Calculated properties

Within ωB97X-D3(BJ), gaseous OsS3⁻ (doublet, anion of: osmium trisulfide) is found to have a shortest Os–S bond length (central atom to ligand) of 2.080 Å, a longest Os–S distance from the central atom to a ligand of 2.106 Å, a minimum bond angle θ(S–Os–S) of 115 ° and a largest S–Os–S bond angle of 123 °.